Calculations on vacancy on a fourfold site neighboring Sn in HfO<sub>2</sub> for Δμ(O) = −3 eV with r2SCAN (Freysoldt) yield a trap depth of the first electron of 2.25 eV, a structural relaxation energy associated with the first electron of 1.58 eV and an optical trap depth of the first electron of 3.83 eV.